DFT results

Q: What does ωB97X-D3(BJ) give for gaseous MoO2HCl⁺ (doublet, rearranged, cation of: chlorohydridodioxomolybdenum)?
A: The Hirshfeld charge q(Mo) is 1.13 e, the lowest Hirshfeld (stockholder) charge at any one oxygen centre is -0.24 e, the most positive oxygen Hirshfeld atomic charge is -0.17 e, the Hirshfeld charge q(H) is 0.27 e, the Hirshfeld charge q(Cl) is 0.03 e and the Hirshfeld spin population ρ_spin(Mo) is 0.93.

Task: estimate the ωB97X-D3(BJ) result for gaseous MoO2(OH) (name: hydroxodioxomolybdenum).
Answer: Hirshfeld charge q(Mo) 0.90 e, Hirshfeld atomic charge of each terminal O bound to the Mo centre -0.37 e, Hirshfeld partial charge of the OH fragment -0.16 e, Hirshfeld spin population ρ_spin(Mo) 0.94, Hirshfeld spin population on each terminal O atom bonded to the central Mo 0.02 and Hirshfeld spin on the coordinated OH group 0.01

Q: What does ωB97X-D3(BJ) give for gaseous Mo(O)MeCl⁻ (doublet, anion of: chloro(methyl)oxomolybdenum)?
A: The Hirshfeld charge q(Mo) is 0.22 e, the Hirshfeld charge q(O) is -0.45 e, the Hirshfeld charge on the CH₃ ligand is -0.36 e, the Hirshfeld charge q(Cl) is -0.41 e, the Hirshfeld spin population ρ_spin(Mo) is 0.95 and the Hirshfeld spin population ρ_spin(O) is -0.03.

Task: estimate the ωB97X-D3(BJ) result for gaseous MoCl5(AsH3)⁺ (triplet, in loosely held pieces, cation of: (arsine)pentachloromolybdenum).
Answer: Hirshfeld charge q(Mo) 0.62 e, lowest Hirshfeld (stockholder) charge at any one chlorine centre -0.16 e, most positive chlorine Hirshfeld atomic charge 0.07 e, Hirshfeld spin population ρ_spin(Mo) 1.54, minimum Cl atomic spin population (Hirshfeld) 0.00 and maximum Hirshfeld net spin (α − β) at any one chlorine centre 0.12

Task: estimate the ωB97X-D3(BJ) result for gaseous MoH(CO)3⁻ (singlet, anion of: tricarbonylhydridomolybdenum).
Answer: Hirshfeld charge q(Mo) 0.20 e, Hirshfeld charge q(H) -0.29 e and Hirshfeld charge q(CO) of each carbonyl ligand -0.30 e

Task: estimate the ωB97X-D3(BJ) result for gaseous Mo(PhEt)(CO)2 (name: dicarbonyl(ethylbenzene)molybdenum).
Answer: Hirshfeld charge q(Mo) 0.32 e, Hirshfeld charge on the ethylbenzene ligand -0.01 e and Hirshfeld charge q(CO) of each carbonyl ligand -0.16 e

Q: What does ωB97X-D3(BJ) give for gaseous MoCl3(NEtMe)⁻ (quartet, anion of: trichloro(ethylmethylamido)molybdenum)?
A: The Hirshfeld charge q(Mo) is 0.46 e, the lowest Hirshfeld (stockholder) charge at any one chlorine centre is -0.39 e, the most positive chlorine Hirshfeld atomic charge is -0.38 e, the NMeEt ligand charge (Hirshfeld) is -0.29 e, the Hirshfeld spin population ρ_spin(Mo) is 2.53 and the minimum Cl atomic spin population (Hirshfeld) is 0.11.

Task: estimate the ωB97X-D3(BJ) result for gaseous Mo(CO)4(PH3)⁺ (doublet, cation of: tetracarbonyl(phosphine)molybdenum).
Answer: Hirshfeld charge q(Mo) 0.40 e, lowest net charge of one carbonyl ligand from Hirshfeld population analysis 0.05 e, highest sum of the C and O Hirshfeld charges within one carbonyl ligand 0.10 e, phosphine ligand charge (Hirshfeld) 0.33 e, Hirshfeld spin population ρ_spin(Mo) 0.74 and lowest CO ligand spin population (Hirshfeld) 0.01

Q: What does ωB97X-D3(BJ) give for gaseous MoCl3I⁺ (doublet, cation of: trichloroiodomolybdenum)?
A: The Hirshfeld charge q(Mo) is 0.68 e, the net charge on each Cl atom from Hirshfeld population analysis is 0.04 e, the Hirshfeld charge q(I) is 0.22 e, the Hirshfeld spin population ρ_spin(Mo) is 0.74, the Hirshfeld spin density on each chlorine atom is 0.05 and the Hirshfeld spin population ρ_spin(I) is 0.07.

Q: What does ωB97X-D3(BJ) give for gaseous MoO2Cl2(AsH3)⁻ (doublet, in loosely held pieces, anion of: (arsine)dichlorodioxomolybdenum)?
A: The Hirshfeld charge q(Mo) is 0.65 e, the net charge on each O atom from Hirshfeld population analysis is -0.43 e, the net charge on each Cl atom from Hirshfeld population analysis is -0.35 e, the Hirshfeld spin population ρ_spin(Mo) is 0.78, the Hirshfeld spin density on each oxygen atom is 0.03 and the Hirshfeld spin density on each chlorine atom is 0.07.

Q: What does ωB97X-D3(BJ) give for gaseous MoF5(OH)⁺ (doublet, cation of: pentafluoro(hydroxo)molybdenum)?
A: The Hirshfeld charge q(Mo) is 1.26 e, the lowest Hirshfeld (stockholder) charge at any one fluorine centre is -0.11 e, the most positive fluorine Hirshfeld atomic charge is -0.06 e, the Hirshfeld partial charge of the OH fragment is 0.27 e, the Hirshfeld spin population ρ_spin(Mo) is 0.01 and the minimum F atomic spin population (Hirshfeld) is -0.01.

Q: What does ωB97X-D3(BJ) give for gaseous Mo(OH)4⁻ (quartet, anion of: tetrahydroxomolybdenum) (remark: a ground state's spin is unsure)?
A: The Hirshfeld charge q(Mo) is 0.51 e, the lowest Hirshfeld group charge among the hydroxyl ligands is -0.42 e, the max. Hirshfeld charge per OH ligand is -0.33 e, the Hirshfeld spin population ρ_spin(Mo) is 2.62, the minimum hydroxo ligand spin population (Hirshfeld) is 0.07 and the highest Hirshfeld spin population ρ_spin on a single OH ligand is 0.12.

Task: estimate the ωB97X-D3(BJ) result for gaseous MoOCl(NMe2)⁺ (doublet, cation of: chloro(dimethylamido)oxomolybdenum).
Answer: Hirshfeld charge q(Mo) 0.96 e, Hirshfeld charge q(O) -0.22 e, Hirshfeld charge q(Cl) -0.06 e, NMe₂ fragment Hirshfeld charge 0.32 e, Hirshfeld spin population ρ_spin(Mo) 1.04 and Hirshfeld spin population ρ_spin(O) -0.01

Task: estimate the ωB97X-D3(BJ) result for gaseous Mo(CO)3⁺ (doublet, cation of: tricarbonylmolybdenum).
Answer: Hirshfeld charge q(Mo) 0.77 e, lowest net charge of one carbonyl ligand from Hirshfeld population analysis 0.05 e, highest sum of the C and O Hirshfeld charges within one carbonyl ligand 0.09 e, Hirshfeld spin population ρ_spin(Mo) 0.78, lowest CO ligand spin population (Hirshfeld) 0.05 and max. Hirshfeld spin population per carbonyl ligand 0.08

Q: What does ωB97X-D3(BJ) give for gaseous Mo(CO)3(CNMe) (name: tricarbonyl(methyl isocyanide)molybdenum)?
A: The Hirshfeld charge q(Mo) is 0.35 e, the lowest net charge of one carbonyl ligand from Hirshfeld population analysis is -0.18 e, the highest sum of the C and O Hirshfeld charges within one carbonyl ligand is -0.13 e and the Hirshfeld charge on the methyl isocyanide ligand is 0.14 e.

Task: estimate the ωB97X-D3(BJ) result for gaseous MoF(OH)⁻ (sextet, anion of: fluoro(hydroxo)molybdenum) (remark: a ground state's spin is unsure).
Answer: Hirshfeld charge q(Mo) -0.03 e, Hirshfeld charge q(F) -0.50 e, Hirshfeld partial charge of the OH fragment -0.48 e, Hirshfeld spin population ρ_spin(Mo) 4.74, Hirshfeld spin population ρ_spin(F) 0.12 and Hirshfeld spin on the coordinated OH group 0.15

Task: estimate the ωB97X-D3(BJ) result for gaseous MoCl4(NCMe)2⁻ (quartet, anion of: bis(acetonitrile)tetrachloromolybdenum).
Answer: Hirshfeld charge q(Mo) 0.41 e, net charge on each Cl atom from Hirshfeld population analysis -0.43 e, Hirshfeld charge on each acetonitrile ligand 0.16 e, Hirshfeld spin population ρ_spin(Mo) 2.38, Hirshfeld spin density on each chlorine atom 0.10 and Hirshfeld spin population on each acetonitrile ligand 0.11

Task: estimate the ωB97X-D3(BJ) result for gaseous Mo(cod)(CO)4⁺ (doublet, cation of: tetracarbonyl(1,5-cyclooctadiene)molybdenum).
Answer: Hirshfeld charge q(Mo) 0.37 e, Hirshfeld charge on the 1,5-cyclooctadiene ligand 0.34 e, lowest net charge of one carbonyl ligand from Hirshfeld population analysis 0.04 e, highest sum of the C and O Hirshfeld charges within one carbonyl ligand 0.11 e, Hirshfeld spin population ρ_spin(Mo) 0.71 and Hirshfeld spin population on the 1,5-cyclooctadiene ligand 0.05

Task: estimate the ωB97X-D3(BJ) result for gaseous MoO2FCl⁺ (doublet, cation of: chlorofluorodioxomolybdenum).
Answer: Hirshfeld charge q(Mo) 1.17 e, lowest Hirshfeld (stockholder) charge at any one oxygen centre -0.11 e, most positive oxygen Hirshfeld atomic charge -0.03 e, Hirshfeld charge q(F) -0.12 e, Hirshfeld charge q(Cl) 0.08 e and Hirshfeld spin population ρ_spin(Mo) -0.13

Q: What does ωB97X-D3(BJ) give for gaseous MoCl2Br (name: bromodichloromolybdenum)?
A: The Hirshfeld charge q(Mo) is 0.53 e, the net charge on each Cl atom from Hirshfeld population analysis is -0.18 e, the Hirshfeld charge q(Br) is -0.16 e, the Hirshfeld spin population ρ_spin(Mo) is 2.69, the Hirshfeld spin density on each chlorine atom is 0.10 and the Hirshfeld spin population ρ_spin(Br) is 0.10.

Q: What does ωB97X-D3(BJ) give for gaseous MoF2Cl4⁻ (doublet, anion of: tetrachlorodifluoromolybdenum)?
A: The Hirshfeld charge q(Mo) is 0.71 e, the net charge on each F atom from Hirshfeld population analysis is -0.23 e, the net charge on each Cl atom from Hirshfeld population analysis is -0.31 e, the Hirshfeld spin population ρ_spin(Mo) is 0.78, the Hirshfeld spin density on each fluorine atom is -0.01 and the Hirshfeld spin density on each chlorine atom is 0.06.

Task: estimate the ωB97X-D3(BJ) result for gaseous Mo(CO)(N2) (name: carbonyl(dinitrogen)molybdenum) (remark: a ground state's spin is unsure).
Answer: Hirshfeld charge q(Mo) 0.17 e, carbonyl ligand Hirshfeld charge q(CO) -0.18 e, Hirshfeld charge on the dinitrogen ligand 0.01 e, Hirshfeld spin population ρ_spin(Mo) 3.77, unpaired spin population on the carbon monoxide ligand from Hirshfeld analysis 0.08 and Hirshfeld spin population on the dinitrogen ligand 0.15

Task: estimate the ωB97X-D3(BJ) result for gaseous MoMeF5⁻ (doublet, anion of: pentafluoro(methyl)molybdenum).
Answer: Hirshfeld charge q(Mo) 0.83 e, Hirshfeld charge on the CH₃ ligand -0.27 e, lowest Hirshfeld (stockholder) charge at any one fluorine centre -0.36 e, most positive fluorine Hirshfeld atomic charge -0.27 e, Hirshfeld spin population ρ_spin(Mo) 0.83 and Hirshfeld spin population on CH₃ 0.01

Q: What does ωB97X-D3(BJ) give for gaseous Mo(NtBu)2(NMe2)⁺ (singlet, cation of: bis(tert-butylimido)(dimethylamido)molybdenum)?
A: The Hirshfeld charge q(Mo) is 0.93 e, the Hirshfeld charge on each tert-butylimido ligand is -0.02 e and the NMe₂ fragment Hirshfeld charge is 0.10 e.

Q: What does ωB97X-D3(BJ) give for gaseous Mo(PF3) (name: (trifluorophosphine)molybdenum) (remark: a ground state's spin is unsure)?
A: The Hirshfeld charge q(Mo) is 0.18 e, the Hirshfeld charge q(PF₃) is -0.18 e, the Hirshfeld spin population ρ_spin(Mo) is 3.86 and the Hirshfeld spin population on the trifluorophosphine ligand is 0.14.

Task: estimate the ωB97X-D3(BJ) result for gaseous MoCl3(OEt)⁻ (quartet, anion of: trichloro(ethoxo)molybdenum).
Answer: Hirshfeld charge q(Mo) 0.49 e, lowest Hirshfeld (stockholder) charge at any one chlorine centre -0.42 e, most positive chlorine Hirshfeld atomic charge -0.35 e, Hirshfeld charge on the ethoxy ligand -0.33 e, Hirshfeld spin population ρ_spin(Mo) 2.50 and minimum Cl atomic spin population (Hirshfeld) 0.11

Task: estimate the ωB97X-D3(BJ) result for gaseous MoMe2 (name: dimethylmolybdenum).
Answer: Hirshfeld charge q(Mo) 0.44 e, sum of Hirshfeld atomic charges within each CH3 ligand -0.22 e, Hirshfeld spin population ρ_spin(Mo) 3.82 and Hirshfeld spin density on each methyl ligand 0.09

Q: What does ωB97X-D3(BJ) give for gaseous MoO2Cl2(OMe2) (name: dichloro(dimethyl ether)dioxomolybdenum)?
A: The Hirshfeld charge q(Mo) is 0.86 e, the Hirshfeld atomic charge of each terminal O bound to the Mo centre is -0.30 e, the net charge on each Cl atom from Hirshfeld population analysis is -0.19 e and the Hirshfeld charge on the dimethyl ether ligand is 0.13 e.

Q: What does ωB97X-D3(BJ) give for gaseous Mo(iPrCp)2H (name: hydridobis(isopropylcyclopentadienyl)molybdenum)?
A: The Hirshfeld charge q(Mo) is 0.36 e, the least positive Hirshfeld charge on one isopropylcyclopentadienyl ligand is -0.13 e, the most positive Hirshfeld charge on one isopropylcyclopentadienyl ligand is -0.12 e, the charge from Hirshfeld population analysis on the lone H bound to the central Mo is -0.11 e, the Hirshfeld spin population ρ_spin(Mo) is 0.84 and the lowest Hirshfeld spin population on one isopropylcyclopentadienyl ligand is 0.07.

Task: estimate the ωB97X-D3(BJ) result for gaseous Mo(acac)⁻ (quintet, anion of: (acetylacetonato)molybdenum) (remark: a ground state's spin is unsure).
Answer: Hirshfeld charge q(Mo) -0.10 e, stockholder (Hirshfeld) charge of the coordinated acetylacetonate -0.91 e, Hirshfeld spin population ρ_spin(Mo) 4.56 and Hirshfeld spin population on the acetylacetonato ligand -0.56

Task: estimate the ωB97X-D3(BJ) result for gaseous MoCpBr⁻ (doublet, anion of: bromo(cyclopentadienyl)molybdenum).
Answer: Hirshfeld charge q(Mo) 0.07 e, Hirshfeld charge of the cyclopentadienyl ligand -0.63 e, Hirshfeld charge q(Br) -0.43 e, Hirshfeld spin population ρ_spin(Mo) 0.85, Hirshfeld spin population ρ_s(Cp) 0.14 and Hirshfeld spin population ρ_spin(Br) 0.00

Task: estimate the ωB97X-D3(BJ) result for gaseous MoI⁺ (quintet, cation of: molybdenum monoiodide).
Answer: Hirshfeld charge q(Mo) 0.84 e, Hirshfeld charge q(I) 0.16 e, Hirshfeld spin population ρ_spin(Mo) 4.09 and Hirshfeld spin population ρ_spin(I) -0.09